Calculated properties

- gaseous FeBr(CO)⁺, cation of: bromo(carbonyl)iron: ωB97M-V//ωB97X-D3(BJ) ground-state spin multiplicity (2S + 1) 5
- gaseous HfF(NH3)⁺, cation of: amminefluorohafnium: ωB97M-V//ωB97X-D3(BJ) (remark: spin-contaminated) ground-state spin multiplicity (2S + 1) 1
- gaseous Si(SiH3)2, name: bis(silyl)silicon: ωB97M-V//ωB97X-D3(BJ) ground-state spin multiplicity (2S + 1) 1
- gaseous MoO(Me-amd)⁺, cation of: (N,N'-dimethylacetamidinato)oxomolybdenum: ωB97M-V//ωB97X-D3(BJ) ground-state spin multiplicity (2S + 1) 1